Simulation summary

Formula & Symmetry & Case & Theory & Remark & Result \\
\hline
Cs3K2AgSb2 & R-3m & Ag-site Cd (Cd_{Ag}), substituted fraction x = 1/4 & B3LYP & doubtful & cell spin magnetic moment 1 Bohr magnetons \\
Mn4AuC2As & P-6m2 & neutral Mn-site vacancy (V_{Mn}) (site 2 of 2), relative to the pure elements, supercell of 32 atoms & N12 & doubtful: it includes the strain energy of another functional's geometry & defect formation energy 2.8 eV \\
ZrPd2O6 (11-20) & P-31m & 10.2 Å thick film & DFT (LDA) & - & electron affinity 6.5 eV \\
ScIn2CrO6 & R3 & - & PBEsol+U+SOC & - & magnetic moment per atom 0.3 μ_B/atom \\
Ti2Pt9Ge & P4/mmm & - & DFT (LDA) & - & density of electronic states g(E) within roughly 0.4 eV on either side of the Fermi level 0.630 states/eV per atom \\
Ag2Se & Pnma & (010) surface, 4.8 Å film & HISS+SOC & - & electron affinity 3.2 eV \\
Ca4IrO6 & R-3c & Ir-site Mo (Mo_{Ir}), substituted fraction x = 1/4 & hybrid DFT (HSE06) & doubtful: it includes the strain energy of another functional's geometry & substitution energy E_sub -4.3 eV \\
TiGeO4 (110) & C2/m & 7.0 Å thick film & hybrid DFT (HSE06) & - & electron affinity 4.1 eV \\
ThPt2 & I4/mmm & - & DFT (r2SCAN) & - & E_form -1.3 eV per atom \\
ScHfAg & Pnma & (001) surface, 12.0 Å film & DFT-PBEsol & - & workfunction 3.8 eV \\
Ni3Ge & P63/mmc & neutral Ge-on-Ni antisite, 24-atom cell, Ni-rich & r²SCAN+rVV10 & - & defect formation energy 1.7 eV \\
potassium cuprate(III) & Cmcm & (100) slab, 4.5 Å thick film & GAM & doubtful: it includes the strain energy of another functional's geometry & surface formation energy 0.2 J/m2 \\